When ZrO$_{2}$(110) (Fm-3m) with a CdP$_{2}$(100) (Pna2$_{1}$) overlayer is calculated with r2SCAN+rVV10 with HSE06 band edges, the valence band discontinuity ΔE$_{v}$ (positive if higher in CdP$_{2}$) is 2.40 eV and the conduction band discontinuity ΔE$_{c}$ (positive if higher in CdP$_{2}$) is -0.48 eV.